Simulation summary

| compound | symmetry | theory | result |
|---|---|---|---|
| Ti2V5Mo2 | C2/m | DFT (r2SCAN) | ω_p 3.15 eV; square root of the mean-square Fermi velocity 2.36 ×10⁵ m/s; product of electrical resistivity ρ and carrier mean free path λ 12.9 ×10⁻¹⁶ Ω m²; lowest plasma frequency ω_p 2.32 eV; largest principal value of ω_p 4.23 eV; resistivity × MFP along the best axis 7.34 ×10⁻¹⁶ Ω m² |
| Ti2NbMn | #123 | DFT (r2SCAN) | R(450 nm) 60 %; R(550 nm) 56 %; R(633 nm) 57 %; R(650 nm) 57 % |
| K4NaPa3Se8 | #166 | r2SCAN+rVV10 | number of 3p electrons per potassium atom in filled states 6.0; occupied K 3p band centre relative to E_F -15.07 eV; number of 6d electrons per protactinium atom in filled states 2.4; number of 5f electrons per protactinium atom in filled states 1.8; occupied Pa 5f band centre relative to E_F -1.09 eV; number of 4p electrons per selenium atom in filled states 4.7 |
| PtBi3 | #11 | r2SCAN+rVV10 | R(450 nm) 58 %; R(550 nm) 62 %; R(633 nm) 65 %; R(650 nm) 66 % |